Formula; Space group; Theory; Formation energy [eV atom⁻¹]
CdSnSe₂; No. 123; r²SCAN; -0.52